gaseous ZnH(OMe)⁺, doublet, cation of: hydrido(methoxo)zinc by ωB97X-D3(BJ) => Zn–H interatomic distance (central atom to ligand) 1.502 Å, distance between the zinc and oxygen atoms 1.941 Å, angle H-Zn-O 179 °
gas-phase dissociation MoCp(CO)2(NO)⁺ → MoCp(CO)(NO)⁺ + CO by ωB97M-V//ωB97X-D3(BJ) (remark: not checked against measurements; far from the other functionals; the double hybrid and the other functionals disagree) => energy change on dissociation at 0 K 1.56 eV
4H-SiC, Si self-interstitial, 4H polytype, charge -1, spin 1/2, about C1 symmetry, nucleus: Si with 4 C at 1.83 to 1.90 Å, 2.76 Å from the atom with the most spin by r²SCAN on HSE06 geometries (remark: this charge is never the stable one) => net spin within the atom's Voronoi cell 0.013 electrons
(0001) face of low quartz (α-SiO₂), terminated by geminal silanols at 9.7 per nm², C atom (in C12H33N4Zr; bonded to 2 H, N and C; C-N 1.45 Å, C-C 1.53 Å; one of 3 alike) of reacted Zr(NEtMe)4 (turned into C12H33N4Zr (with H from the slab, on O)), adsorption density 0.70 nm⁻² by HSE06 ΔSCF on r²SCAN+rVV10 geometries (remark: not checked against measurements; other products may be lower) => core-level C 1s binding-energy shift (relative to C bonded to 2 H, N and C in gaseous Zr(NEtMe)4) -0.11 eV
Si–Ge bond cleavage by aqueous OH⁻ in Si(OSiH₃)(GeH₃)₂-GeH₃ (a cluster model of SiGe beneath its native oxide), 3 added explicit waters, c(etchant) = 1 mol/L, along the associative path by PBE0-D3(BJ)/SMD//B3LYP-D4 (remark: this method missed its lab check; in ωB97M-V/SMD it lies below a neighboring minimum, so is no barrier from that side) => activation free energy ΔG‡ from the isolated reactants to TS1 at 25 °C (H transfer with formation of the Si-O bond) 38.6 kJ mol⁻¹
zinc-blende GaP [F-43m], interstitial H, charge -1, C3v symmetry, atom: the defect's H, with 1 Ga as neighbours by DFT-r2SCAN => largest eigenvalue of the on-site force-constant matrix (all other atoms held fixed) 6.43 eV/Å², intermediate principal value of the onsite force-constant tensor Φ_ii (all other atoms clamped) 2.43 eV/Å², on-site force constant along the softest direction (all other atoms fixed) 2.42 eV/Å², ΔZPE (H − D, harmonic approximation) 53 meV
antiparallel bilayer of SnS2 on GaS sliding from AbbA BaC to AbbA CbA stacking, bottom-up stacking notation, uppercase anions, strained into a commensurate 1×1 cell by HSE06-D3(BJ) on r²SCAN+rVV10 geometries (remark: not checked against measurements) => shift in the vacuum electrostatic potential step, Δ(V_above − V_below) 8.7 mV, switchable 2D sheet polarization (half the size of the change in dipole per area normal to the plane) 0.038 pC/m
elementary step NCCN* → 2CN* on the Rh(211) surface by harmonic transition-state theory on rev-vdW-DF2 (remark: this method missed its lab check on barriers) => log10 k_fwd (s⁻¹) at 200 °C 10.6, log10 k_fwd (s⁻¹) at 300 °C 11.0, log10 k_fwd (s⁻¹) at 400 °C 11.3, log₁₀(k_−1/s⁻¹), reverse step, per site with θ = 1 for each reacting adsorbate, T = 300 °C -5.3
near-interface O vacancy in Al₂O₃/GaN(0001), interface 2, GaN (000-1) (N face)/amorphous Al₂O₃, d = 1.7 Å into the Al₂O₃, site bonded to 3 Al atoms by DFT-HSE06 (remark: one site in one model; shallow levels aren't counted; the defect moves or rebonds away from this site; a lower structure may be missing) => energetically favoured charge state with E_F at the top of the GaN valence band 2 e, stable charge state at the CBM of GaN 0.00 e
0.25 ML O(hcp)/Ru(0001)-(2×2), C atom (bonded to 2 H, C and S) of intact adsorbed BuSH, adsorption density 0.99 nm⁻² by r²SCAN on r²SCAN+rVV10 geometries => Bader charge on C in the ground state -0.09 e, QTAIM charge of C in the presence of the core hole, including the hole's charge -1.07 e, change in adsorbate Bader electron population from the ground state to the core-hole state (overestimates electron transfer) 0.57
HfO₂:Al (Pca2₁, 6.25% cation-site substitution, 1.56% of O sites vacant for charge balance), +1% biaxially strained (111) film, disorder represented by a single Hf₃₀Al₂O₆₃ SQS, concerted polarization flip, polar and spacer layers exchanging roles by r²SCAN+rVV10 => mean distance moved by the anions relative to the cations 0.459 Å, average dynamical charge per anion along the switching path -1.93 e
interstitial hydrogen at the coincidence boundary between CoAl(110) and the Si-terminated (111) surface of 3C-SiC, A = 0.90 nm² per solute, coincidence lattice of 8:11 surface meshes, azimuthal rotation 12.4°, SiC strained by 3.1% and -3.3% by DFT-PBEsol (remark: the same calculation in r2SCAN missed its lab check; an idealized interface, with no sites tried inside the SiC; the host has moments that may be an artifact; the interface was relaxed in a higher electronic state; includes a transfer of charge that parted faces wouldn't have) => Δ(2γ_int) per solute atom in the Rice-Wang model, solute on the SiC fracture surface (negative = embrittling) -1.26 eV
the gas-phase dissociative electron attachment e⁻ + c-C4HF7 → C4HF6 (SMILES F[C]1C(F)C(F)(F)C1(F)F) + F⁻, parent molecule: heptafluorocyclobutane by ωB97M-V//ωB97X-D3(BJ) (remark: not checked against measurements) => thermodynamic threshold energy at 0 K 1.59 eV
interstitial O in amorphous InGaZnO4, at a site where it rests at charge 0 as a peroxide ion, with O bonded to Ga at 1.91 Å, Ga at 2.08 Å, and O bonded to Zn at 2.00 Å, In at 2.17 Å by HSE06 (relaxed in HSE06) (remark: a learned potential made the glass; not checked against measurements, and a related check on crystals missed; one site in one model; includes a lasting rearrangement of the glass) => trap level E_t − E_v (0/2-) 1.39 eV
the reaction C2H4* → CH2CH* + H* on Mo(111) by rev-vdW-DF2 => length of the breaking C-H bond in the transition state 1.54 Å, imaginary frequency of the transition state (magnitude, rigid slab) 725 1/cm, net atomic Bader charges summed over the adsorbate in the transition state -0.99 e, zero-point energy correction to the forward activation energy -0.14 eV
transfer of one hydrogen atom from adsorbed MoO(NH₂) to the Mo/N-terminated β-Mo₂N(001) surface to leave adsorbed MoO(NH) by harmonic transition-state theory on r²SCAN+rVV10//rev-vdW-DF2 (remark: the same calculation in rev-vdW-DF2 missed its lab check on barriers; the program warned about an electronic state) => log10 k_fwd (s⁻¹) at 200 °C 1.8, log10 k_fwd (s⁻¹) at 300 °C 3.8, log10 k_fwd (s⁻¹) at 400 °C 5.2, log₁₀(k_−1/s⁻¹), reverse step, per site with θ = 1 for each reacting adsorbate, T = 300 °C 2.2
Ga-substituted wurtzite Al₀.₆₇Sc₀.₃₃N (8.33% cation-site substitution), (0001) thin film under +3% biaxial strain, one quasirandom Al₂₈Sc₁₆Ga₄N₄₈ supercell, monodomain state by DFT-PBEsol (remark: the same calculation in r2SCAN+rVV10 missed its lab check) => piezoelectric modulus d33,f of a laterally clamped film along the surface normal 32.67 pm/V
In-Ga-Zn oxide (amorphous, 2:1:1 metal atomic ratio), O vacancy holding one H (charge 0; as H on metal; the missing O was bonded to 1 In, 1 Ga and 1 Zn; nearest metals Zn at 2.0 Å, Ga at 2.2 Å, In at 2.2 Å, Ga at 3.0 Å and Zn at 3.5 Å) by DFT-r2SCAN (remark: not checked against measurements; a learned potential made the glass; the structure isn't a minimum in HSE06; it may ionize in a larger cell; this form is never the stable one in HSE06) => rms width of the whole ESR spectrum from In, Ga and H hyperfine coupling 112.8 mT, rms EPR linewidth ΔB_rms (whole pattern, In, Ga and H hyperfine structure, top-contributing nucleus left out) 19.0 mT, spin participation number divided by the number of atoms in the cell (N ≈ 170) 0.032
gas-phase silylation Ru(acac)2(CO)2 + Si2H6 → Ru(SiH3)(acac)(CO)2 + SiH3OC(CH3)(CHC(CH3)(O)), acac: acetylacetonate by r²SCAN-D4//ωB97X-D3(BJ) (remark: not checked against measurements) => ΔH_rxn at 298 K -16.8 kJ mol⁻¹
LuAu₄ [No. 87], r2SCAN-optimized geometry by r²SCAN + SOC => ballistic-limit conductance per cross-sectional area, current crossing the (001) plane 0.432 ×10¹⁵ S/m², ballistic-limit conductance per cross-sectional area, current crossing the (100) plane 0.430 ×10¹⁵ S/m², ballistic-limit conductance per cross-sectional area, current crossing the (110) plane 0.436 ×10¹⁵ S/m², ballistic-limit conductance per cross-sectional area, current crossing the (101) plane 0.458 ×10¹⁵ S/m², ballistic-limit conductance per cross-sectional area, current crossing the (111) plane 0.464 ×10¹⁵ S/m²
β-ZrF4(100), reaction Zr* + F* + SiH4(g) → ZrH* + SiH3F(g) at a top Zr atom (originally bonded to 6 F), 1.54 nm² cell by RPBE//r²SCAN+rVV10 (remark: not checked against measurements) => ΔE_uptake of the ligand 0.99 eV
the reaction SiF2CH3* → CH3* + SiF2* on Si-terminated C49-TiSi2(021) (axes a < c < b) by RPBE//rev-vdW-DF2 => activation energy from the adsorbed reactant 1.26 eV
Ce-doped monoclinic (P21/c) HfO₂ with 6.25% of the cation sites substituted, the dopants filling adjacent cation planes in turn, normal to the polar phase's c axis, supercell of Hf₃₀Ce₂O₆₄, σ_ij = 0 for all components by r²SCAN+rVV10 (remark: not checked against measurements) => direction-averaged optical permittivity 4.72
parkerite-type Ni₃Bi₂S₂, structure relaxed with r2SCAN, axes chosen so that a > b > c by LAK + Boltzmann transport with a constant relaxation time (remark: the same calculation in r2SCAN missed its lab check on Hall coefficients for a constant mean free path) => direction-averaged initial slope dρ_H/dB of the ordinary Hall resistivity at 295 K (negative if electron-like) 3.81 ×10⁻¹⁰ m³/C
gas-phase dissociative ionization e⁻ + IrCp(CO)(NH3) → Ir(CO)(NH3) + Cp⁺ + 2 e⁻ by PBE0-D3(BJ)//ωB97X-D3(BJ) (remark: not checked against measurements) => thermodynamic threshold energy at 0 K 11.19 eV
gaseous ClNO, name: nitrosyl chloride by binary-encounter-Bethe (BEB) theory on Hartree-Fock orbitals with an ωB97M-V threshold (remark: not checked against measurements) => total electron-impact ionization cross section Q_ion(100 eV) 5.81 Å², total electron-impact ionization cross section Q_ion(200 eV) 4.77 Å², total electron-impact ionization cross section Q_ion(500 eV) 2.88 Å², total electron-impact ionization cross section Q_ion(1000 eV) 1.77 Å²
α-Al₂O₃ [No. 167], Al-site vacancy next to a N dopant on an O site, charge -3, spin 1/2, about C1 symmetry, nucleus: O with 4 Al at 1.83 to 1.97 Å, 2.67 Å from the atom with the most spin by DFT-HSE06 => PAW-sphere p spin population of the atom 0.012 electrons
gaseous AsCl2(SH), name: dichloro(sulfanyl)arsine by ωB97M-V//ωB97X-D3(BJ) (remark: not checked against measurements) => ionisation energy (vertical) 10.02 eV, adiabatic ionisation energy 9.71 eV, EA_ad 1.83 eV, vertical detachment energy of the anion 3.46 eV
an O vacancy with added 2 H near the interface of amorphous HfO2 on amorphous InGa3Zn2O8, 6.3 Å into the amorphous InGa3Zn2O8 from interface 1 by DFT-r2SCAN (remark: one site in one model; a nearby site is lower; a lower state of another sort isn't counted; a lower structure may be missing; the passivant doesn't stay bonded at the defect; not checked against measurements) => −ΔE for the capture of 2 free H atoms, with q = +2 before and after capture 6.52 eV
free-standing 2H-WTe₂ monolayer with Ta at the W site by dielectric-dependent range-separated hybrid r²SCAN (remark: such values missed their lab check) => acceptor ionization energy (0/1-) 0.67 eV, trap depth E_c − E_t (0/1-) 1.23 eV, (0/-1) transition level referenced to vacuum -4.53 eV
rutile TiO₂, Ag dopant on a Ti site, net spin moment: 0 μB for charge +1, 1 μB for charge 0 by DFT-r2SCAN (remark: the same atoms are lower as another defect; depends on the cell's size; such energies were too low in their lab check) => vertical optical emission energy, conduction band to defect, charge +1 before capture 1.25 eV
otherwise H-passivated C(111) diamond surface, reaction CH3* → CH3(g) (desorption of a radical) at a surface C atom, with an H-terminated C neighbour, 0.88 nm² supercell by RPBE//r²SCAN+rVV10 (remark: not checked against measurements) => E_des 2.88 eV